DFT results

| Compound | Symmetry | Case | Theory | Remark | Result |
|---|---|---|---|---|---|
| rhombohedral Ag1 Cs3 Se2 (11-20) surface | R-3c | - | r2SCAN+rVV10 | - | surface energy 0.24 J/m2 |
| rhombohedral Sb2 Si1 Te4 | R-3m | - | HSE06+D3 | - | V/N 28.1 Å3/atom |
| orthorhombic Ba2 Si1 | Pnma | - | r²SCAN | - | total magnetic moment per atom 0.00 μB/atom |
| monoclinic Al2 O4 Sr1 | P2_1 | - | DD-RSH-CAM with spin-orbit coupling | - | computed E_g^dir − E_g (DD-RSH-CAM) 0.08 eV |
| rhombohedral La3 O6 Y1 (21-34) surface | R-3 | - | the study of adsorption in HSE06+D4 (starting from r2SCAN's structures) | - | E_ads of OH (HSE06+D4) 1.25 eV |
| ScAgAl5 | P4/mmm | - | r²SCAN | - | total magnetic moment per atom 0.00 μB/atom |
| tetragonal Ge1 Si2 V5 (112) surface | I4/mcm | - | PBEsol | - | electron work function 3.97 eV |
| monoclinic Nb2 O6 Y1 | C2/m | neutral O monovacancy | r²SCAN | - | ΔM_tot per vacancy 0.05 μ_B |
| hexagonal Mg3 Pd1 | P6_3cm | - | r²SCAN | - | ΔH_f -0.42 eV/atom |
| orthorhombic Ag2 Ge1 O3 | P2_12_12_1 | H interstitial | the study of a defect (r2SCAN, against HSE06's band edges) | - | ΔH_f of the defect at E_F = E_VBM + E_g/2 in its most favorable growth limit 0.66 eV |
| tetragonal Ga1 O6 Ta1 Ti1 | P4_2nm | - | r2SCAN+rVV10 | - | ΔH_f -2.93 eV/atom |
| orthorhombic C2 Ni1 Tm1 | Amm2 | - | r²SCAN | - | ΔH_f -0.47 eV/atom |
| orthorhombic In3 P1 S3 | Pmn2_1 | - | r²SCAN | - | optical dielectric constant calculated with r2SCAN 6.32 |
| WMo3 | Fm-3m | - | r²SCAN | - | mass per unit volume 12.47 g/cc; energy relative to competing phases 1 meV atom⁻¹; cohesive energy 6.21 eV/atom; N(E_F) 0.53 per eV per atom |
| GaSiTe | R-3m | - | r2SCAN+D4 | - | total magnetic moment per atom 0.00 μB/atom |
| CsBa2Cr2F11 | I4/mmm | - | r2SCAN+U | - | maximum local magnetic moment 2.39 μ_B; saturation magnetic polarisation J_s 0.00 T; E(lowest non-FM order) − E(FM) -10 meV per magnetic atom |
| ScAlO3 perovskite | Pnma | - | PBE0 | - | ΔH_f -3.44 eV/atom |
| orthorhombic As1 S6 Sb3 | Pmc2_1 | - | r²SCAN | - | total magnetic moment per atom 0.00 μB/atom |
| orthorhombic As1 H1 O3 Si1 | Pnma | - | r2SCAN+D4 | - | mass per unit volume 3.01 g/cc; energy relative to competing phases 345 meV atom⁻¹ |
| orthorhombic Al1 Cu1 Hg2 Te4 | Pmn2_1 | - | r2SCAN+rVV10 | - | average electron effective mass 0.07 m_0 |
| orthorhombic Cs1 Cu1 Lu2 Se4 (130) surface | Cmcm | - | r²SCAN | - | surface energy 0.37 J/m2 |
| V15GeP64 | C2 | - | r²SCAN | the magnetic order is undecided | total magnetic moment per atom 0.01 μB/atom |
| Mg2SeS | P-4m2 | - | HSEsol | - | computed energy band gap 3.74 eV |
| Th2Ir2Si | C2/c | - | r²SCAN | - | G 36 GPa; Young's modulus 99 GPa |